Simulation summary

Within WC, trigonal YZn2O6 (space group #162) (same cell size and shape as YMn2O6) (remark: doubtful: the cells may be in different spin or electronic states, so their differences needn't come from the stated change) is found to have a density of states within about 0.2 eV of the Fermi energy of 1.277 states/eV per atom.